Calculated properties

When ScV3O6 (No. 146) is calculated with BLYP (remark: doubtful: it includes the strain energy of another functional's geometry), the energy of mixing from V2O3 and Sc2O3 in the R-3c structure is 17.91 meV/atom.